Calculated properties

| compound | case | method | remark | ¹⁷O QCC (C_Q) [MHz] |
|---|---|---|---|---|
| amorphous indium-zinc oxide (1:3 In:Zn) | O atom (bonded to 2 In and 2 Zn; to 1 In and 2 Zn without the defect; 3.35 Å from the defect) at interstitial H (charge +1; as a hydroxyl; nearest metals Zn at 2.4 Å, Zn at 2.5 Å, In at 2.6 Å, In at 2.9 Å and Zn at 2.9 Å) | LAK on r2SCAN geometries | such values missed their lab check; a learned potential made the glass; includes a lasting rearrangement of the glass | 2.77 |